DFT results

According to DFT (r2SCAN), the calcium rhodium oxide Ca$_3$RhO$_6$ (R$\bar{3}$, #148) has an electrons per atom (filled shells, Rh 4d) of 6.4, a band centre from the valence band top (filled shells, Rh 4d) of -4.67 eV, an electrons per atom (filled shells, O 2p) of 5.1 and a band centre from the valence band top (filled shells, O 2p) of -1.75 eV. At the r²SCAN+U+rVV10 level, In2CrF5 (C2/m) shows an electrons per atom (filled shells, F 2p) of 5.6 and a band centre from the valence band top (filled shells, F 2p) of -5.36 eV. At the r²SCAN+rVV10 level, C$_{17}$H$_{18}$N$_2$O (P$\bar{1}$, #2) shows an electrons per atom (filled shells, N 2p) of 3.4 and a band centre from the valence band top (filled shells, N 2p) of -6.47 eV. At the r²SCAN+rVV10 level, C$_{17}$H$_{13}$NO$_3$ (P$\bar{1}$, #2) shows an electrons per atom (filled shells, C 2p) of 2.7, a band centre from the valence band top (filled shells, C 2p) of -5.17 eV, an electrons per atom (filled shells, H 1s) of 0.7, a band centre from the valence band top (filled shells, H 1s) of -5.82 eV, an electrons per atom (filled shells, O 2p) of 4.3 and a band centre from the valence band top (filled shells, O 2p) of -4.76 eV. At the r²SCAN+U+rVV10 level, C$_3$H$_3$LiMnO$_6$ (P2$_1$3, #198) shows an electrons per atom (filled shells, Mn 3d) of 5.2, a band centre from the valence band top (filled shells, Mn 3d) of -2.04 eV, an electrons per atom (filled shells, H 1s) of 0.8, a band centre from the valence band top (filled shells, H 1s) of -6.71 eV, an electrons per atom (filled shells, C 2p) of 2.0 and a band centre from the valence band top (filled shells, C 2p) of -7.22 eV. At the DFT (r2SCAN) level, RbLiHgF6 (P312) shows an electrons per atom (filled shells, Rb 4p) of 6.0, a band centre from the valence band top (filled shells, Rb 4p) of -6.85 eV, an electrons per atom (filled shells, Hg 5d) of 9.3, a band centre from the valence band top (filled shells, Hg 5d) of -5.43 eV, an electrons per atom (filled shells, F 2p) of 5.6 and a band centre from the valence band top (filled shells, F 2p) of -1.76 eV. According to DFT (r2SCAN), Ca$_2$Mn$_2$NP$_2$ (C2/m, #12) has an electrons per atom (filled shells, Mn 3d) of 5.6, a band centre from the Fermi level (filled shells, Mn 3d) of -2.84 eV, an electrons per atom (filled shells, P 3p) of 4.4, a band centre from the Fermi level (filled shells, P 3p) of -3.20 eV, an electrons per atom (filled shells, N 2p) of 4.5 and a band centre from the Fermi level (filled shells, N 2p) of -3.71 eV. According to DFT (r2SCAN), K2Li4AsP (Pmm2) has an electrons per atom (filled shells, K 3p) of 6.0, a band centre from the valence band top (filled shells, K 3p) of -14.80 eV, an electrons per atom (filled shells, As 4s) of 1.7, a band centre from the valence band top (filled shells, As 4s) of -9.33 eV, an electrons per atom (filled shells, As 4p) of 4.9 and a band centre from the valence band top (filled shells, As 4p) of -1.19 eV. At the DFT (r2SCAN) level, the titanium zinc nitride Ti$_3$ZnN (Cmcm, #63) shows an electrons per atom (filled shells, Ti 3d) of 2.9, a band centre from the Fermi level (filled shells, Ti 3d) of -1.81 eV, an electrons per atom (filled shells, Zn 3d) of 9.9, a band centre from the Fermi level (filled shells, Zn 3d) of -7.21 eV, an electrons per atom (filled shells, N 2p) of 4.2 and a band centre from the Fermi level (filled shells, N 2p) of -5.28 eV. According to r²SCAN+rVV10, the cesium iridium antimonide CsIr$_2$Sb$_2$ (I4/mmm, #139) has an electrons per atom (filled shells, Sb 5p) of 3.5 and a band centre from the Fermi level (filled shells, Sb 5p) of -3.94 eV. According to DFT (r2SCAN), the calcium aluminum vanadium oxide Ca$_2$AlVO$_6$ (P2$_1$/c, #14) has an electrons per atom (filled shells, Al 3p) of 0.6, a band centre from the valence band top (filled shells, Al 3p) of -4.07 eV, an electrons per atom (filled shells, V 3d) of 2.9, a band centre from the valence band top (filled shells, V 3d) of -3.81 eV, an electrons per atom (filled shells, O 2p) of 5.1 and a band centre from the valence band top (filled shells, O 2p) of -2.32 eV. At the DFT (r2SCAN) level, Hf$_4$AuIn intermetallic (P4/mmm, #123) shows an electrons per atom (filled shells, Hf 5d) of 3.0, a band centre from the Fermi level (filled shells, Hf 5d) of -1.89 eV, an electrons per atom (filled shells, Au 5d) of 9.5, a band centre from the Fermi level (filled shells, Au 5d) of -5.49 eV, an electrons per atom (filled shells, In 5s) of 1.1 and a band centre from the Fermi level (filled shells, In 5s) of -6.08 eV.